Task: estimate the r2SCAN+rVV10 result for OsBr6Cl in C2/c.
Answer: mean Bader charge on osmium atoms 1.21 e, mean Bader charge on bromine atoms -0.18 e and mean Bader charge on chlorine atoms -0.11 e

Task: estimate the r2SCAN result for FePt4Ag intermetallic in P4/mmm.
Answer: mean Bader charge on iron atoms 0.86 e, mean Bader charge on platinum atoms -0.28 e and mean Bader charge on silver atoms 0.25 e

Q: What does r2SCAN give for ScPd14Ga intermetallic in P4/mmm?
A: The mean Bader charge on scandium atoms is 1.66 e, the mean Bader charge on palladium atoms is -0.17 e and the mean Bader charge on gallium atoms is 0.71 e.

Q: What does r2SCAN give for the zirconium cobalt rhodium antimonide Zr2CoRhSb2 in Pm?
A: The mean Bader charge on zirconium atoms is 1.59 e, the mean Bader charge on cobalt atoms is -0.90 e, the mean Bader charge on rhodium atoms is -1.32 e and the mean Bader charge on antimony atoms is -0.48 e.

Q: What does r2SCAN give for Y3Rh5Ga2 intermetallic in P4/mbm?
A: The mean Bader charge on yttrium atoms is 1.69 e, the mean Bader charge on rhodium atoms is -1.11 e and the mean Bader charge on gallium atoms is 0.25 e.

Q: What does r2SCAN+rVV10 give for Ca5Sb2As2 in Cmce?
A: The mean Bader charge on calcium atoms is 1.40 e, the mean Bader charge on antimony atoms is -1.43 e and the mean Bader charge on arsenic atoms is -2.06 e.

Q: What does r2SCAN give for Mg2C3 in Pnnm?
A: The mean Bader charge on magnesium atoms is 1.68 e and the mean Bader charge on carbon atoms is -1.12 e.

Q: What does r2SCAN give for the ruthenium iridium oxide RuIr3O8 in Immm?
A: The mean Bader charge on ruthenium atoms is 1.83 e, the mean Bader charge on iridium atoms is 1.87 e and the mean Bader charge on oxygen atoms is -0.93 e.

Q: What does r2SCAN+rVV10 give for C2H18CdN2O12S2 in P-1?
A: The mean Bader charge on nitrogen atoms is -1.17 e, the mean Bader charge on hydrogen atoms is 0.47 e, the mean Bader charge on cadmium atoms is 1.47 e, the mean Bader charge on carbon atoms is 0.31 e, the mean Bader charge on sulfur atoms is 4.07 e and the mean Bader charge on oxygen atoms is -1.37 e.

Q: What does r2SCAN give for Y6BiAs2P3 in C2/m?
A: The mean Bader charge on yttrium atoms is 1.82 e, the mean Bader charge on bismuth atoms is -1.56 e, the mean Bader charge on arsenic atoms is -1.83 e and the mean Bader charge on phosphorus atoms is -1.90 e.

Task: estimate the r2SCAN result for Sr2Ca(AsO4)2 in R-3m.
Answer: mean Bader charge on strontium atoms 1.66 e, mean Bader charge on calcium atoms 1.69 e, mean Bader charge on arsenic atoms 2.81 e and mean Bader charge on oxygen atoms -1.33 e

Task: estimate the r2SCAN result for Gd3AgSiS7 in P63.
Answer: mean Bader charge on silver atoms 0.24 e, mean Bader charge on gadolinium atoms 1.96 e, mean Bader charge on silicon atoms 2.71 e and mean Bader charge on sulfur atoms -1.26 e

Q: What does r2SCAN give for the lanthanum iron cobalt silicide La2FeCoSi2 in P-4m2?
A: The mean Bader charge on lanthanum atoms is 1.19 e, the mean Bader charge on iron atoms is -0.37 e, the mean Bader charge on cobalt atoms is -0.53 e and the mean Bader charge on silicon atoms is -0.74 e.

Q: What does r2SCAN give for La2CrGa6 in Fm-3m?
A: The mean Bader charge on lanthanum atoms is 1.42 e, the mean Bader charge on chromium atoms is 0.55 e and the mean Bader charge on gallium atoms is -0.57 e.

Task: estimate the r2SCAN+U+rVV10 result for the rubidium manganese iodide Rb2MnI4 in P21/m.
Answer: mean Bader charge on rubidium atoms 0.84 e, mean Bader charge on manganese atoms 1.14 e and mean Bader charge on iodine atoms -0.71 e

Task: estimate the r2SCAN result for BaMg2PtAg intermetallic in I4mm.
Answer: mean Bader charge on barium atoms 1.24 e, mean Bader charge on magnesium atoms 1.41 e, mean Bader charge on platinum atoms -2.49 e and mean Bader charge on silver atoms -1.56 e

Task: estimate the r2SCAN result for the lutetium aluminum oxide LuAlO3 in Imma.
Answer: mean Bader charge on lutetium atoms 2.21 e, mean Bader charge on aluminum atoms 2.60 e and mean Bader charge on oxygen atoms -1.60 e

Task: estimate the r2SCAN result for Ti3PdPt2In2Al in Amm2.
Answer: mean Bader charge on titanium atoms 1.40 e, mean Bader charge on palladium atoms -1.74 e, mean Bader charge on platinum atoms -2.06 e, mean Bader charge on indium atoms 0.03 e and mean Bader charge on aluminum atoms 1.61 e

Q: What does r2SCAN give for SrMg4In8 intermetallic in I4/mmm?
A: The mean Bader charge on strontium atoms is 1.37 e, the mean Bader charge on magnesium atoms is 1.43 e and the mean Bader charge on indium atoms is -0.89 e.

Task: estimate the r2SCAN result for Pt4AgZn8 in Pmm2.
Answer: mean Bader charge on platinum atoms -0.85 e, mean Bader charge on silver atoms -0.06 e and mean Bader charge on zinc atoms 0.43 e

Q: What does r2SCAN+rVV10 give for Hg3ZrO2F6 in P-3m1?
A: The mean Bader charge on mercury atoms is 1.17 e, the mean Bader charge on zirconium atoms is 2.88 e, the mean Bader charge on oxygen atoms is -0.91 e and the mean Bader charge on fluorine atoms is -0.76 e.

Q: What does r2SCAN+U+rVV10 give for the rubidium lead chromium chloride RbPbCrCl6 in P312?
A: The mean Bader charge on rubidium atoms is 0.89 e, the mean Bader charge on lead atoms is 1.34 e, the mean Bader charge on chromium atoms is 1.68 e and the mean Bader charge on chlorine atoms is -0.65 e.

Task: estimate the r2SCAN result for Ca2CuAl3 intermetallic in P63/mmc.
Answer: mean Bader charge on calcium atoms 1.28 e, mean Bader charge on copper atoms -1.31 e and mean Bader charge on aluminum atoms -0.42 e

Q: What does r2SCAN give for MgHf4Ir5 intermetallic in P4/mmm?
A: The mean Bader charge on magnesium atoms is 1.61 e, the mean Bader charge on hafnium atoms is 1.79 e and the mean Bader charge on iridium atoms is -1.76 e.

Q: What does r2SCAN give for Ba3Sr4In4 intermetallic in Immm?
A: The mean Bader charge on barium atoms is 1.11 e, the mean Bader charge on strontium atoms is 1.18 e and the mean Bader charge on indium atoms is -2.01 e.

Task: estimate the r2SCAN+rVV10 result for C9H13N3OSSn in P21.
Answer: mean Bader charge on nitrogen atoms -1.02 e, mean Bader charge on hydrogen atoms 0.04 e, mean Bader charge on tin atoms 1.80 e, mean Bader charge on carbon atoms 0.13 e, mean Bader charge on oxygen atoms -0.72 e and mean Bader charge on sulfur atoms 0.30 e

Q: What does r2SCAN give for KSmP4O12 in C2/c?
A: The mean Bader charge on potassium atoms is 0.91 e, the mean Bader charge on samarium atoms is 2.40 e, the mean Bader charge on phosphorus atoms is 3.88 e and the mean Bader charge on oxygen atoms is -1.57 e.

Q: What does r2SCAN+rVV10 give for SrB2Se4 in R-3?
A: The mean Bader charge on strontium atoms is 1.58 e, the mean Bader charge on boron atoms is 1.04 e and the mean Bader charge on selenium atoms is -0.91 e.

Q: What does r2SCAN+rVV10 give for RbAu2SbSe4 in I222?
A: The mean Bader charge on rubidium atoms is 0.83 e, the mean Bader charge on gold atoms is -0.02 e, the mean Bader charge on antimony atoms is 1.17 e and the mean Bader charge on selenium atoms is -0.49 e.

Q: What does r2SCAN+rVV10 give for the barium hafnium phosphide Ba3HfP3 in P21/c?
A: The mean Bader charge on barium atoms is 1.29 e, the mean Bader charge on hafnium atoms is 1.59 e and the mean Bader charge on phosphorus atoms is -1.82 e.

Q: What does r2SCAN give for the magnesium palladium phosphide MgPd3P2 in C2/m?
A: The mean Bader charge on magnesium atoms is 1.66 e, the mean Bader charge on palladium atoms is -0.28 e and the mean Bader charge on phosphorus atoms is -0.42 e.

Q: What does r2SCAN+rVV10 give for La4SnSbTe2 in P2/m?
A: The mean Bader charge on lanthanum atoms is 1.55 e, the mean Bader charge on tin atoms is -1.79 e, the mean Bader charge on antimony atoms is -1.68 e and the mean Bader charge on tellurium atoms is -1.36 e.